Calculated properties

PBEsol run on Cu2STe (P-4m2, tetragonal), +1.6% biaxial strain in the (100) plane finished: electrical resistivity at 300 K = 26.9 micro-ohm cm
PBEsol run on Ti3C2Ge MAX phase finished: electrical resistivity at 300 K = 15.3 micro-ohm cm [experiment: resistivity = 28.6 μΩ cm (ceramic)]
r²SCAN run on AuZnIn (F-43m, cubic) finished: electrical resistivity at 300 K = 7.7 micro-ohm cm
PBEsol run on germanium arsenide (GeAs) (I4mm, tetragonal) finished: electrical resistivity at 300 K = 8.7 micro-ohm cm
r²SCAN run on Zr3Au2Ga (P4/mmm, tetragonal) finished: electrical resistivity at 300 K = 26.6 micro-ohm cm
r²SCAN run on ScCo2ZnGe2 (P-3m1) finished: electrical resistivity at 300 K = 20.5 micro-ohm cm
r²SCAN run on A15 Ta3Pt (remark: doubtful) finished: electrical resistivity at 300 K = 167.0 micro-ohm cm
PBEsol run on La2NiZnSi2 (Pmm2, orthorhombic) (remark: doubtful: it relaxed to a cell whose proportions differ from the given one's by over 8%) finished: electrical resistivity at 300 K = 92.1 micro-ohm cm
r²SCAN run on LaZn3Si (I4mm, tetragonal), on the lattice of LaZn3Al finished: electrical resistivity at 300 K = 24.6 micro-ohm cm
PBEsol run on ZrNiSi (Imma, orthorhombic) finished: electrical resistivity at 300 K = 45.2 micro-ohm cm
r²SCAN run on Ti3AlN2 (P63/mmc) finished: electrical resistivity at 300 K = 70.2 micro-ohm cm
PBEsol run on palladium (Pd), +1.6% biaxial strain in the (110) plane, other dimensions held finished: electrical resistivity at 300 K = 9.1 micro-ohm cm [experiment: unstrained Pd (Fm-3m): resistivity = 10.7 μΩ cm (291 K, conductivity)]
PBEsol run on HfTi3Pd2 (P4mm) finished: electrical resistivity at 300 K = 20.6 micro-ohm cm
PBEsol run on Ba2SiGe (Amm2) (remark: doubtful) finished: electrical resistivity at 300 K = 69.3 micro-ohm cm
PBEsol run on Pd5Zn2Cu (I4/mmm, tetragonal), on the lattice of Pd5Au2Cu finished: electrical resistivity at 300 K = 13.4 micro-ohm cm
r²SCAN run on Ni4GaAl3 (P4/mmm, tetragonal) finished: electrical resistivity at 300 K = 6.9 micro-ohm cm
PBEsol run on TiMo2AlC2 (P6_3/mmc, hexagonal) finished: electrical resistivity at 300 K = 44.3 micro-ohm cm
PBEsol run on orthorhombic NiGe (Pnma), -1.5% uniaxial strain along [010] finished: electrical resistivity at 300 K = 10.6 micro-ohm cm [experiment: NiGe (Pnma): resistivity = 16 μΩ cm (film, germanide formed on Ge at 300-500 C)]
r²SCAN run on ScTi5 (P-62m, hexagonal) finished: electrical resistivity at 300 K = 59.4 micro-ohm cm
PBEsol run on CaScZn4 (F-43m, cubic), on the lattice of CaYZn4 finished: electrical resistivity at 300 K = 23.6 micro-ohm cm
PBEsol run on D022 Pd3In finished: electrical resistivity at 300 K = 4.6 micro-ohm cm
r²SCAN run on NbTiB4 (P6/mmm, hexagonal), on the lattice of ZrTiB4 finished: electrical resistivity at 300 K = 8.3 micro-ohm cm
r²SCAN run on V5Ir (Cmmm, orthorhombic) finished: electrical resistivity at 300 K = 13.5 micro-ohm cm
r²SCAN run on Mo2CSi (Pmn2_1, orthorhombic) finished: electrical resistivity at 300 K = 77.9 micro-ohm cm